Computed values

| compound | space group | case | theory | result |
|---|---|---|---|---|
| SiS$_2$ | P2$_1$/c, #14 | O replacing S, on the 4e position, fractional coordinates 0.25, 0.14, 0.49 | r2SCAN+rVV10 with HSE06 band edges | (+/0) charge transition level above the VBM 0.17 eV; (+/0) charge transition level below the CBM 3.91 eV |
| intermetallic CoGa$_3$ (111) surface | P4$_2$/mnm, #136 | terminated by half a plane of Ga, with Ga beneath | r2SCAN meta-GGA | isotropic surface stress f (tensile positive) 2.0 N/m |